First-principles data

- outward diffusion of N at the Si-terminated ZrSi2(021) surface, axes c < a < b, the most weakly bound atom of an adsorbed layer of 9.8 N atoms/nm² (6 per cell), with the others left on the surface, from its most stable site up to 2.58 Å deep to that on the surface: r2SCAN+rVV10 on rescaled rev-vdW-DF2 geometries (remark: not checked against measurements; the layer reconstructs the surface, and other reconstructions may be lower; metastable, as a structure with one of the layer's atoms under the surface lies lower; not the effective barrier, as the route passes a lower minimum that would trap the atom) transition-state energy relative to the initial state, excluding zero-point energy 0.37 eV
- aqueous-phase scission of the silicon–oxygen bond in SiF3-OSiH3 (a molecular model for SiO2) by the HF2⁻ ion, 2 additional explicit H₂O, etchant at 1 mol L⁻¹, associative reaction path: PBE0-D3(BJ)/SMD//B3LYP-D4 (remark: this method missed its lab check) G_rel of the reactant complex (RC) at 25 °C, with the infinitely separated reactants set to zero 28.6 kJ/mol, ΔG of the first intermediate (adduct) vs. separated reactants at 25 °C -14.6 kJ/mol, Gibbs free energy ΔG at 25 °C of the second transition state, in which the Si–F bond forms and hydrogen is transferred, referenced to infinitely separated reactants 5.2 kJ/mol, Gibbs energy ΔG of the 2nd intermediate (addition complex) relative to the infinitely separated reactants at 25 °C -1.7 kJ/mol, TS3 Gibbs energy vs. free reactants (2 H transfers, 25 °C) 2.6 kJ/mol, free energy of adduct intermediate IM3 with respect to the isolated reactants at 25 °C -30.5 kJ/mol
- bare Rh(111), band of the Mo-F stretch of F bonded to Mo and Rh (the higher in wavenumber of 2 such; one mode per cell) at the reacting site after the step MoF6 → MoF5* + F*, 1.0 nm² cell: PBEsol (remark: such values missed their lab check in r2SCAN+rVV10; the product may have lower forms) harmonic vibrational wavenumber ν̃ 541 1/cm
- the reaction Co(acac)2* → Co(CH3C(O)CHC(CH2)O)(acac)* + H* on Co/Si-terminated CoSi(100) precovered with 5.1 CH3 per nm², 1.56 nm² cell, acac: acetylacetonate: optB88-vdW//rev-vdW-DF2 (remark: the same calculation in rev-vdW-DF2 missed its lab check on clean surfaces' barriers; it binds differently on the clean surface) coverage-induced shift of the transition-state energy from its clean-surface value, both relative to the gas phase 2.19 eV
- antipolar orthorhombic (Pbca) HfO2 with S on 3.12% of the anion sites, supercell of Hf32O62S2, σij = 0 for all components: HSE06 on r2SCAN+rVV10 geometries (remark: not checked against measurements) energy relative to the polar o-phase (Pca2_1) -21.9 meV per formula unit
- wurtzite AlN [No. 186], strontium substituting for aluminum (Sr_Al), charge +2, spin 3/2, about Cs symmetry, nucleus: N with 4 Al at 1.87 to 1.89 Å, 2.78 Å from the atom with the most spin: HSE06 (remark: the ground state is unsure) PAW-sphere p spin population of the atom 0.053 electrons
- RuCp2 adsorbed on bare Nb(110), 0.81 intact molecules per nm²: r2SCAN+rVV10 (remark: partly dissociated, with a bond stretched by over 18%) adsorbate charge state from Bader charge analysis (net charge, electron gain negative) -2.20 e, Δφ upon adsorption -1.15 eV
- wurtzite GaN [No. 186], cadmium–tin defect pair (Cd_Ga–Sn_Ga), charge state 0: r2SCAN (remark: such values missed their lab check, which had only other elements) initial-state Ga 2p core-level shift ΔEB with respect to the perfect crystal for the atom at 3.6 Å from the defect centre -0.19 eV, initial-state Ga 2p core-level shift ΔEB with respect to the perfect crystal for the atom at 4.0 Å from the defect centre -0.18 eV, Ga 2p ΔBE (initial state, defective minus perfect crystal, 2-atom average at 4.2 Å from the defect center) -0.20 eV, Ga 2p ΔBE (initial state, defective minus perfect crystal, 2-atom average at 4.6 Å from the defect center) -0.20 eV